Calculations on the reaction O-H* + Hf(NO3)4 → O-Hf(NO3)3* + HNO3 at a full inhibitor layer of acetic acid (bound by AcOH + OH* → C2H3O2* + H2O; 3.4 per nm²) on amorphous SiO2 with 4.1 OH per nm² (1.45 nm² cell, gas at 10 Pa) with transition-state theory on r²SCAN+rVV10 (remark: not checked against measurements; one patch of a glass that a learned potential made; the slab has a lower form; with estimated vibrations) yield a base-10 logarithm of the per-site net rate in s⁻¹ at 150 °C, assuming no competing reactions of -6.3, a base-10 logarithm of the per-site net rate in s⁻¹ at 250 °C, assuming no competing reactions of -4.7 and a base-10 logarithm of the per-site net rate in s⁻¹ at 350 °C, assuming no competing reactions of -4.5.